First-principles data

Within r2SCAN+rVV10, TaNb2WSe8 (space group P-6m2) is found to have an electronic density of states near the Fermi level (within about 0.4 eV) of 0.542 states/eV per atom.
Mo2Re2SSe7 (space group Cm) was studied in r2SCAN+rVV10, where its electronic density of states near the Fermi level (within about 0.4 eV) equals 0.178 states/eV per atom.
Within DFT (r2SCAN), Cu12Sn3Sb (space group Fmm2) (on the lattice of Ag12Sn3Sb) is found to have an electronic density of states near the Fermi level (within about 0.4 eV) of 0.292 states/eV per atom.
Within DFT-PBEsol, Ta2Ir5RuC4 (space group I4/mmm) is found to have an electronic density of states near the Fermi level (within about 0.4 eV) of 0.403 states/eV per atom.
Si5C (space group P2/m) (-1.5% biaxial strain in the (001) plane) was studied in DFT-PBEsol, where its electronic density of states near the Fermi level (within about 0.4 eV) equals 0.145 states/eV per atom.
Within hybrid DFT (HSE06), Pd4In3 (space group R-3) is found to have an electronic density of states near the Fermi level (within about 0.4 eV) of 0.290 states/eV per atom.
CaPd4O8 (space group R-3m) (on the lattice of CaNi4O8) was studied in DFT (r2SCAN), where its electronic density of states near the Fermi level (within about 0.4 eV) equals 0.839 states/eV per atom.
Within optPBE-vdW, TaV2W2Si10 (space group I4/mmm) is found to have an electronic density of states near the Fermi level (within about 0.4 eV) of 0.289 states/eV per atom.
Sn2Cr3S8 (space group C2/m) (on the lattice of Sn2Cr3Se8) was studied in DFT-PBEsol, where its electronic density of states near the Fermi level (within about 0.4 eV) equals 0.403 states/eV per atom, its spin polarization near the Fermi level equals 34.45 % and its highest spin magnetic moment among all atomic sites equals 2.627 Bohr magnetons.
HfTiVN4 (space group Cmc21) was studied in hybrid DFT (HSE06), where its electronic density of states near the Fermi level (within about 0.4 eV) equals 0.098 states/eV per atom.
Within DFT (LDA), Hf2Ti2SSe7 (space group P3m1) is found to have an electronic density of states near the Fermi level (within about 0.4 eV) of 0.299 states/eV per atom.
Within DFT-PBEsol, Mn3FeCo12 (space group Im-3m) (on the lattice of Mn3FeIr12) (remark: doubtful) is found to have an electronic density of states near the Fermi level (within about 0.4 eV) of 1.529 states/eV per atom and a highest spin magnetic moment among all atomic sites of 3.341 Bohr magnetons.
Within DFT (r2SCAN), Y6As2P3Te (space group C2/m) is found to have an electronic density of states near the Fermi level (within about 0.4 eV) of 0.193 states/eV per atom, a shear modulus (VRH average) of 58.02 GPa, a modulus of elasticity (Hill average) of 141.3 GPa, a ν_VRH of 0.218, a longitudinal sound velocity vl (polycrystalline) of 5.612 km/s and an aggregate shear-wave velocity VS of 3.370 km/s.
Within DFT-PBEsol, Ti5Co6Ni (space group Immm) (+0.75% shear strain between [010] and [100]) is found to have an electronic density of states near the Fermi level (within about 0.4 eV) of 0.809 states/eV per atom, a strain energy of 0.155 meV/atom and a shear stress τ of 0.539 GPa.
Within DFT-PBEsol, SrCuTeO6 (space group P-31c) is found to have an electronic density of states near the Fermi level (within about 0.4 eV) of 0.506 states/eV per atom.
Ba3Bi2O7 (space group I4/mmm) (+3% biaxial strain in the (001) plane) was studied in DFT-PBEsol, where its electronic density of states near the Fermi level (within about 0.4 eV) equals 0.154 states/eV per atom, its strain energy equals 17.22 meV/atom and its ⟨σ∥⟩ (tension positive) equals 5.101 GPa.